DFT results

TlBiS2 (space group R-3m), +1.5% biaxial strain in the (0001) plane / GW (G₀W₀@PBEsol) / theoretical lowest direct bandgap: 0.782 eV; vs experiment: unstrained TlBiS2 (R-3m): band gap = 0.4 eV
orthorhombic BaBr2 / PBEsol / theoretical lowest direct bandgap: 4.105 eV
Al1 La1 O3 (space group P3m1) / PBEsol / theoretical lowest direct bandgap: 2.611 eV; vs experiment: Al1 La1 O3 (perovskite, R-3c): band gap = 5.6 eV
Ba1 O6 Pb1 Ti2 (space group I4mm) / HSE06 / theoretical lowest direct bandgap: 3.563 eV